Task: estimate the HSE06+rVV10 on r2SCAN+rVV10 geometries result for one Rh atom on free-standing monolayer 1H-MoSe2 with one Mo vacancy (remark: not checked against measurements; leaving the opening costs more).
Answer: cross-layer diffusion barrier from the global-minimum site 4.62 eV

Task: estimate the HSE06 + one-dimensional multiphonon theory result for a substitutional rhenium dopant in diamond cubic silicon (Fd-3m, No. 227) (N↑ − N↓ equivalent to 1 μB at q = 0 and 0 μB at q = -1) (remark: from an extrapolated curve; other routes probably dominate; depends on where the coupling is taken; such values missed their lab check badly, and real capture can be far faster).
Answer: direct MPE hole capture cross section at 300 K (initial charge -1) 6.8e-24 cm², direct MPE hole capture cross section at 150 K (initial charge -1) 2.2e-24 cm², direct MPE hole capture cross section at 450 K (initial charge -1) 2.5e-23 cm², direct multiphonon hole capture coefficient at 300 K for the defect in charge state -1 1.1e-16 cm³/s and activation energy of the hole capture cross section near 300 K for charge state -1 0.07 eV

Task: estimate the harmonic transition-state theory on r2SCAN+rVV10//rev-vdW-DF2 result for the reaction Mo(C6H6)* → Mo(cyclo[CCHCHCHCHCH])* + H* on Mo(110) (remark: the same calculation in rev-vdW-DF2 missed its lab check on barriers).
Answer: log10(k_f/s⁻¹) at 200 °C 4.6, log10(k_f/s⁻¹) at 300 °C 6.2, log10(k_f/s⁻¹) at 400 °C 7.3 and lg(k_rev/s⁻¹) at 300 °C, site-normalised, unit coverages 1.4

Task: estimate the r2SCAN meta-GGA result for Sn on Ga's site with added F near the interface of amorphous SiO2 on amorphous InGaZnO4 (model 2) (2.5 Å into the amorphous InGaZnO4 from interface 1) (remark: one site in one model; one charge is only metastable; the glass itself may hold the carrier; includes a wider rearrangement of the stack; its depth differs with its charge; the same calculation in HSE06 missed its lab check).
Answer: E(+2/+1) − E_V, with E_V of amorphous InGaZnO4 1.94 eV and E(+2/0) − E_V, with E_V of amorphous InGaZnO4 -0.37 eV